DFT results

HSE06 hybrid DFT predicts that the C_i defect in MgO (net charge +4 e) has an isotropic on-site force constant of C of 44.0 eV/Å². DFT (PBEsol) predicts that the C_i defect in α-Al2O3 (net charge -2 e) has an on-site spring constant k_min of carbon in the most compliant direction of 18.7 eV/Å², an intermediate principal value of the onsite force-constant tensor Φ_ii of the carbon atom of 28.2 eV/Å² and an on-site IFC of C (stiffest axis) of 34.1 eV/Å².